Calculated properties

At the HSE06+D3(BJ) level, Ge3H10Cl2N2O4 (space group P-1) shows a calculated band gap of 5.71 eV.